First-principles data

When the (111) L12 MnNi$_{3}$ surface in Pm$\bar{3}$m, No. 221 (film 8.1 angstroms in thickness) is calculated with GGA-PBE, the vacuum work function is 4.82 eV.
We ran r²SCAN on the (111) surface of Ni in Fm-3m (10.0 Å film) and found that its vacuum work function is 4.87 eV. Measurements on the (111) surface of Ni (Fm-3m) find a work function of 5.22 eV (fcc, single crystal, (111) face, thermionic emission).
When the (11$\bar{2}$0) ZnSiCS surface in R3m, No. 160 (film 4.9 angstroms in thickness) is calculated with GGA-PBEsol, the vacuum work function is 4.64 eV.
When a (100) film of Sn (about 9 Å thick) is calculated with GGA-PBE, the vacuum work function is 4.03 eV.
We ran DFT-LDA on the (100) Lu$_{2}$Pd$_{2}$Pb surface in P4/mbm, No. 127 (film 11.5 angstroms in thickness) and found that its vacuum work function is 3.56 eV.
We ran DFT-LDA on the (11$\bar{2}$0) BaAu$_{2}$ surface in P6/mmm, No. 191 (film 12.0 angstroms in thickness) and found that its vacuum work function is 3.66 eV.
We ran GGA-PBE on the (001) BaNi$_{2}$As$_{2}$ surface in C2/m, No. 12 (film 7.9 angstroms in thickness) and found that its vacuum work function is 4.03 eV.
We ran DFT-LDA on the (100) LaCo$_{2}$Ge$_{2}$ surface in I4/mmm, No. 139 (film 8.0 angstroms in thickness) and found that its vacuum work function is 4.26 eV.